- Ca at the Σ7 (321)[-111] symmetric tilt grain boundary in bcc Mo, substituting for Mo 1.8 Å from the boundary plane, one solute atom per 0.93 nm²: r2SCAN (remark: this method missed its lab check) ΔE_seg (bulk Mo substitutional reference, negative = exothermic segregation) -0.10 eV
- Mn at the Mo(110)/TiN(001) coincidence interface, substituting on the most compressed Mo site, one solute atom per 0.84 nm², matched at 12:10 surface cells, rotated by 26.2°, TiN strained by -1.9% and -4.1%: r2SCAN (remark: not checked against measurements; an idealized interface, with no sites tried inside the TiN) ΔE_seg (bulk Mo substitutional reference, negative = exothermic segregation) -0.02 eV